Computed values

When In2SbAs [P4/mmm] is calculated with PET-OMAD-S (machine-learned potential), the highest phonon frequency at q = 0 for the cell used in the calculation is 160.6 cm^-1 and the ΔE$_{mix}$ vs. Fm$\bar{3}$m InAs and Fm$\bar{3}$m InSb is 37.06 meV atom⁻¹.

When Cu$_2$YMg [Fm$\bar{3}$m] (in the MgScCu$_2$ lattice) is calculated with GGA-PBEsol, the mean density of states in a window of roughly ±0.2 eV centred on E$_F$ is 0.755 states/eV per atom and the ⟨v$_F$⟩ is 4.650 10⁵ m/s.

When wolfram [Pm$\bar{3}$n] (ε_[110] = +1%, uniaxial) is calculated with DFT-LDA, the mean density of states in a window of roughly ±0.2 eV centred on E$_F$ is 0.320 states/eV per atom.

We ran TPSS on Ag4OBrI [I4mm, no. 107] and found that its mean density of states in a window of roughly ±0.2 eV centred on E$_F$ is 0.296 states/eV per atom.

We ran HSE03 on SnCoMn$_2$ [F$\bar{4}$3m] (+2.4% uniaxial deformation along [111], cell otherwise fixed) and found that its computed band gap is 0.0 eV.

When SnGa$_4$O$_8$ [C2/m] is calculated with PBEsol+D3(BJ) (remark: doubtful: it includes the strain energy of another functional's geometry), the formation energy per atom is -2.0 eV per atom.

When Bi$_2$Ru$_2$ZrHf [P$\bar{4}$m2] is calculated with HSE06 hybrid DFT (remark: without LO-TO splitting), the highest optical phonon frequency at Γ is 194 cm^-1.

When InGeGaTe$_3$ [Fmm2] is calculated with HSE06 hybrid DFT, the volume is 28 A^3/atom.

We ran BLYP on GaGe$_5$ [P$\bar{6}$m2] (remark: doubtful: it includes the strain energy of another functional's geometry) and found that its formation energy per atom is 0.5 eV per atom.

We ran r2SCAN meta-GGA on ZnAg$_2$Au [P4/mmm] (in the AuCu$_2$Zn lattice) and found that its mean NN distance is 2.663 Å and its average Ag-site bond length (12 nearest neighbors) is 2.675 Å.

We ran GGA-PBEsol on Hf2VW [Fm-3m] and found that its net magnetic moment μ is 0.6 μ_B/atom.

In experiments on Sn (α (gray tin)), the band gap is 0.0 eV. When hexagonal diamond Sn [P63/mmc] is calculated with SCAN, the computed band gap is 0.0 eV.

We ran HSEsol on NaGeP [R3m] and found that its computed band gap is 1.1 eV.

When TaNb5As2P4 [P1] is calculated with HSE06 hybrid DFT (remark: doubtful: it includes the strain energy of another functional's geometry), the ΔE$_{mix}$ vs. Fdd2 Nb$_3$AsP$_2$ and Fdd2 Ta$_3$AsP$_2$ is -1.399 meV atom⁻¹.

We ran HSE06 hybrid DFT on rhombohedral BiFeO3 [R3c] (-1% uniaxial strain along [0001]) and found that its computed band gap is 3.5 eV.

We ran GGA-PBEsol on Al$_4$Ga$_3$ZnFe$_4$ [Imm2] and found that its formation energy per atom is -0.2 eV per atom.

When SnZn$_4$S$_5$ [I4/mmm] is calculated with PET-OMAD-S (machine-learned potential), the volume is 17 A^3/atom.

When Ag$_2$ScLaF$_8$ [I4/mmm] is calculated with GGA-PBEsol, the formation energy per atom is -2.9 eV per atom.

When Rb2AuI [R-3m] is calculated with GGA-PBEsol, the bulk modulus B$_0$ is 11 GPa.

We ran HSE06 hybrid DFT on AgAlSn [F-43m] and found that its volume is 22 A^3/atom.

We ran r2SCAN meta-GGA on Mg$_2$SrN$_2$ [P$\bar{3}$m1] (ε_[1$\bar{1}$00] = -0.75%, uniaxial) and found that its strain energy is 0.491 meV atom⁻¹ and its longitudinal stress in uniaxial tension (+) or compression (−) is -1.344 GPa.

We ran r2SCAN meta-GGA on PtSO4 [I-4] (remark: without LO-TO splitting) and found that its highest optical phonon frequency at Γ is 1037 cm^-1.

We ran MS0 on Au$_6$PdHg [I4/mmm] (remark: doubtful) and found that its mean density of states in a window of roughly ±0.2 eV centred on E$_F$ is 0.325 states/eV per atom.

We ran DFT-LDA on C$_2$H$_6$Zn [P2$_1$/c] (at 1 GPa) and found that its computed minimum vertical band gap is 4.322 eV.